Computed values

formula	space group	case	method	result
IBrCl2	P-1	at 4 GPa	HSE06+D3	first-shell Br bond distance (max.) 2.462 Å; volume change -24.44 %
Li3H3I2ClBr3	Cm	+0.5% isotropic strain within the (001) plane	r2SCAN	first-shell Br bond distance (max.) 2.766 Å; strain component in the direction normal to (001) -0.235 %